Ag2CdSiS3Te in Cm, No. 8 | HSE | calculated E_gap: 1.56 eV